DFT results

hexagonal Ga₄Se₃S in #186 was studied in rev-vdW-DF2, where its hole mass (harmonic mean over directions) equals 0.245 m_e.
hexagonal SrHOF in #186 (+1.5% shear strain between [1-100] and [11-20]) was studied in MVS (remark: doubtful), where its hole mass (harmonic mean over directions) equals 7.830 m_e.
monoclinic Cd₆Pb₂Se₇S in #8 was studied in MS0, where its hole mass (harmonic mean over directions) equals 0.443 m_e.
Within r2SCAN, monoclinic bismuth dioxide in #15 (-3% biaxial strain in the (100) plane) (remark: doubtful) is found to have a hole mass (harmonic mean over directions) of 1.328 m_e.
Within HSE06, CaZrIrAl in F-43m (remark: doubtful) is found to have a hole mass (harmonic mean over directions) of 0.668 m_e.
monoclinic C₈H₈N₂Se₂ in #15 (at 3 GPa) was studied in rVV10 (remark: doubtful), where its hole mass (harmonic mean over directions) equals 1.782 m_e.
Within GLLB-SC, trigonal SnZrS₂Se₂ in #156 is found to have a hole mass (harmonic mean over directions) of 0.393 m_e.
Within HSE06, rhombohedral Ag₃Rb₂CsAs₂ in #166 (-3% biaxial strain in the (0001) plane) (remark: doubtful) is found to have a hole mass (harmonic mean over directions) of 0.686 m_e.
Within PBEsol, hexagonal ZnNaAs in #194 is found to have a hole mass (harmonic mean over directions) of 0.085 m_e.
Within PBEsol, monoclinic Pd₂Ca₂TeSeO₁₂ in #5 (remark: doubtful) is found to have a hole mass (harmonic mean over directions) of 6.088 m_e.
Ba2BiTaO6 in R-3 (+2.4% shear strain between [1-100] and [0001]) was studied in PBEsol (remark: doubtful), where its hole mass (harmonic mean over directions) equals 0.415 m_e.
rhombohedral GeBiTe₃ in #148 was studied in r²SCAN+D3(BJ), where its hole mass (harmonic mean over directions) equals 0.500 m_e.
Within BEEF-vdW, cubic GaYO₃ in #221 (on the lattice of LaGaO3) is found to have a hole mass (harmonic mean over directions) of 0.841 m_e.
rhombohedral BiLuC₃N₆ in #146 (+2% biaxial strain in the (0001) plane, other dimensions held) was studied in HSE06 (remark: doubtful), where its hole mass (harmonic mean over directions) equals 2.083 m_e.
trigonal BeCd₇S₆Se₂ in #156 (+2% biaxial strain in the (11-20) plane, other dimensions held) was studied in r2SCAN, where its hole mass (harmonic mean over directions) equals 0.484 m_e and its mean in-plane stress, positive in tension equals 2.540 GPa.
rhombohedral VLiSe₂ in #160 (-0.75% biaxial strain in the (0001) plane) was studied in LDA, where its hole mass (harmonic mean over directions) equals 1.298 m_e, its energy relative to the unstrained cell equals 1.144 meV/atom and its mean in-plane stress, positive in tension equals -1.450 GPa.
Within TASK, B5AlN4P2 in R3 (+1% biaxial strain in the (0001) plane, other dimensions held) is found to have a hole mass (harmonic mean over directions) of 0.675 m_e.
monoclinic C₆H₂Br₄ in #14 was studied in LDA (remark: doubtful), where its hole mass (harmonic mean over directions) equals 2.609 m_e.
orthorhombic Ga₂B₂N₃As in #44 (on the lattice of Al2B2N3As) was studied in r²SCAN+rVV10, where its hole mass (harmonic mean over directions) equals 0.550 m_e.
Within r²SCAN+D3(BJ), C6N6Te3 in P21/m is found to have a hole mass (harmonic mean over directions) of 0.543 m_e.
Within LDA, tetragonal magnesium zirconate in #99 is found to have a hole mass (harmonic mean over directions) of 1.797 m_e.
orthorhombic bismuth sulfochloride in #62 (on the lattice of BiSBr) was studied in AM05, where its hole mass (harmonic mean over directions) equals 0.949 m_e.
monoclinic benzene (C₆H₆) was studied in HSE06+D3 (remark: doubtful), where its hole mass (harmonic mean over directions) equals 2.571 m_e.
KIn3I4 in Cmmm was studied in r2SCAN (remark: doubtful), where its hole mass (harmonic mean over directions) equals 0.269 m_e.